glassy In2O3, O atom (bonded to 3 In; 3.84 Å from the defect) at an O vacancy (charge 0; the missing O was bonded to 4 In; nearest metals In at 1.7 Å, In at 2.0 Å, In at 2.3 Å, In at 2.7 Å and In at 3.4 Å) | HSE06 on r²SCAN geometries (remark: such values missed their lab check; a learned potential made the glass) | electric quadrupole coupling constant C_Q of the O-17 nucleus 5.54 MHz
amorphous In-Ga-Zn oxide (In:Ga:Zn = 1:4:1), O atom (bonded to 1 In, 2 Ga and 1 Zn; to 2 Ga and 1 Zn without the defect; 2.39 Å from the defect) at an O vacancy with one H 2.6 Å away (charge -1; as H on metal; the missing O was bonded to 1 In and 2 Ga; the metals nearest to the vacant site are Ga at 1.4 Å, In at 1.9 Å, Ga at 2.1 Å, Zn at 3.1 Å and Ga at 3.4 Å) | LAK on r²SCAN geometries (remark: such values missed their lab check; a learned potential made the glass; metals trap two of the electrons, and in HSE06 such forms are almost never as stable as charge +1) | electric quadrupole coupling constant C_Q of the O-17 nucleus -3.85 MHz
amorphous Ga-Zn oxide (Ga:Zn = 2:1), O atom (bonded to 2 Ga and 1 Zn; 2.56 Å from the defect) at an O vacancy (charge 0; the missing O was bonded to 3 Ga; nearest metals Ga at 1.4 Å, Ga at 1.9 Å, Ga at 2.7 Å, Zn at 3.2 Å and Ga at 3.5 Å) | LAK on r²SCAN geometries (remark: such values missed their lab check; a learned potential made the glass; the sign means little, as η is near 1) | electric quadrupole coupling constant C_Q of the O-17 nucleus 4.43 MHz
amorphous In-Ga-O with In:Ga = 2:1, O atom (bonded to 1 In and 3 Ga; to 1 In and 2 Ga without the defect; 3.05 Å from the defect) at interstitial H (charge -1; as a hydroxyl; nearest metals In at 2.4 Å, Ga at 2.4 Å, In at 2.6 Å, In at 2.6 Å and In at 3.1 Å) | HSE06 on r²SCAN geometries (remark: such values missed their lab check; a learned potential made the glass; metals trap two of the electrons, and in HSE06 such forms are almost never as stable as charge +1; includes a lasting rearrangement of the glass) | electric quadrupole coupling constant C_Q of the O-17 nucleus 4.17 MHz
amorphous In-Zn-O with In:Zn = 1:5, O atom (bonded to 1 In and 3 Zn; 3.21 Å from the defect) at an O vacancy (charge +2; the missing O was bonded to 2 In and 2 Zn; nearest metals Zn at 2.0 Å, In at 2.4 Å, Zn at 2.6 Å, In at 2.9 Å and Zn at 3.3 Å) | r²SCAN (remark: such values missed their lab check; a learned potential made the glass) | electric quadrupole coupling constant C_Q of the O-17 nucleus 2.19 MHz | asymmetry parameter η of the electric field gradient tensor 0.84
amorphous Ga-Zn-O with Ga:Zn = 5:1, O atom (of a hydroxyl; neighbours Ga at 1.88 Å (which has 5 O), Ga at 2.07 Å (5 O); H at 0.989 Å; 0.99 Å from the defect) at interstitial H (charge -1; as a hydroxyl; nearest metals Ga at 2.3 Å, Ga at 2.6 Å, Ga at 2.7 Å, Zn at 3.0 Å and Ga at 3.2 Å) | LAK on r²SCAN geometries (remark: such values missed their lab check; a learned potential made the glass; metals trap two of the electrons; includes a lasting rearrangement of the glass; the sign means little, as η is near 1) | electric quadrupole coupling constant C_Q of the O-17 nucleus -4.84 MHz | asymmetry parameter η of the electric field gradient tensor 0.87
amorphous In-Ga-Zn oxide (In:Ga:Zn = 2:1:1), O atom (neighbours Zn at 1.96 Å (which has 4 O), In at 2.12 Å (6 O), In at 2.22 Å (6 O), In at 2.32 Å (5 O); 2.15 Å from the defect) at an O vacancy (charge 0; the missing O was bonded to 3 In and 1 Zn; nearest metals In at 1.8 Å, Zn at 2.1 Å, In at 2.3 Å, In at 2.3 Å and Ga at 3.3 Å) | HSE06 on r²SCAN geometries (remark: such values missed their lab check; a learned potential made the glass) | electric quadrupole coupling constant C_Q of the O-17 nucleus -2.78 MHz | asymmetry parameter η of the electric field gradient tensor 0.78
amorphous In-Ga-Zn oxide (In:Ga:Zn = 5:1:6), O atom (bonded to 2 In and 1 Ga; 1.60 Å from the defect) at interstitial H (charge +1; as a hydroxyl; nearest metals Zn at 2.4 Å, Zn at 2.4 Å, In at 2.6 Å, Ga at 2.7 Å and In at 2.9 Å) | LAK on r²SCAN geometries (remark: such values missed their lab check; a learned potential made the glass) | electric quadrupole coupling constant C_Q of the O-17 nucleus 2.74 MHz